Calculated properties

ordered Cd0.5Zn0.5O (R3m) by LDA (remark: doubtful: it includes the strain energy of another functional's geometry) → formation energy -1.41 eV per atom
MoTaB4 (P-6m2) by PET-OMat-S (machine-learned potential) → formation energy -0.51 eV per atom
Ga2LuLaS6 (P4/mmm) by PBEsol → formation energy -0.92 eV per atom
ordered Sn0.5Ge0.5O (Cmc21) by revPBE (remark: doubtful: it includes the strain energy of another functional's geometry) → formation energy -0.95 eV per atom
cubic SbRb3 (Fm-3m) by PBE → formation energy -0.33 eV per atom
ZnSe2 (P-3m1) by PET-MAD-S 1.6 (machine-learned potential) (remark: doubtful: it includes the strain energy of another functional's geometry) → formation energy -0.14 eV per atom
TaSiGe2 (P-4m2) by PBE (remark: doubtful: the cell's symmetry or starting geometry may have kept it from a lower structure) → formation energy 0.68 eV per atom
HfSSe (P3m1), P3m1 order with 25% unlike pairs by PBE+D3(BJ) → formation energy -1.51 eV per atom
TiZn2 (P63/mmc) by BLYP (remark: doubtful: it includes the strain energy of another functional's geometry) → formation energy -0.12 eV per atom
FeCo (Pm-3m) by PBEsol → formation energy -0.03 eV per atom
MoNbS2Se2 (Pm) by PBE+D3(BJ) → formation energy -0.92 eV per atom
NaTlGeF6 (F-43m) by PET-MAD-S 1.6 (machine-learned potential) → formation energy -2.70 eV per atom